First-principles data

- first transition state in the aqueous cleavage of the Si-F bond of Si(OH)3-F by OH⁻, 1 further explicit water, etchant at 1 mol/L, associative path; at this point: Si-O forms and H transfer: ωB97M-V/SMD//B3LYP-D4 Wiberg bond index of the Si–F bond to the leaving group 0.57, IAO net charge q(Si) of the central atom 1.96 e, IAO charge on the leaving F -0.62 e, Wiberg bond order (WBO) of the forming silicon–oxygen bond 0.16